DFT results

[DFT-HSE06] Cr2MoCo5 (Cmmm): volume per atom = 10.8 Å³ per atom
[PET-OMat-S (machine-learned potential)] Zr4Ni4Si3Ge (Pm): min. optical phonon freq. at Γ (imag. as negative) = 77.00 1/cm
[DFT (LDA)] CdMnSn (P4/nmm) (remark: not the ground state): density of states within about 0.4 eV of the Fermi energy = 0.784 states/eV per atom, maximum atom-resolved spin moment = 3.242 μ_B
[rigid-ion Morse (force field)] Ba2TiSnO6 (Fm-3m), -1.5% biaxial strain in the (001) plane: volume per atom = 13.2 Å³ per atom